Calculated properties

compound; system; functional; remark; result
SiFCH3 on Mo(110); -; rev-vdW-DF2; -; "shortest C–Mo bond length between adsorbate and surface 2.67 angstrom; shortest Si–Mo bond length between adsorbate and surface 2.46 angstrom; r_max(C–H), adsorbate-internal bonds 1.13 angstrom; internal C-Si bond length of the adsorbate 1.92 angstrom; internal Si-F bond length of the adsorbate 1.63 angstrom"
CF3COOH on clean β-Mo2N(001); non-dissociative adsorption, θ = 0.69 nm⁻²; r2SCAN+rVV10; the surface is metastable, as it has a lower form; "shortest bond from adsorbate C to surface Mo 2.24 angstrom; shortest bond from adsorbate O to surface Mo 2.03 angstrom; largest change in d(C–O) from the free to the adsorbed molecule 0.174 angstrom; largest Δr(C–C) upon adsorption -0.022 angstrom; largest change in d(C–F) from the free to the adsorbed molecule 0.019 angstrom"